Computed values

r²SCAN+U predicts that Zn₃FeInO₆ (R3m, No. 160) has a volume of 11.8 Å³ per atom.

r²SCAN+rVV10 predicts that Li₃Ac₃P₄ (R3̄m, No. 166) has a volume of 23.9 Å³ per atom.

r²SCAN+D4 predicts that C₂H₅SBr (P2₁, No. 4) has a volume of 12.5 Å³ per atom.

DFT-r2SCAN gives CsAgH₂ (C2/c, No. 15) a volume of 22.4 Å³ per atom.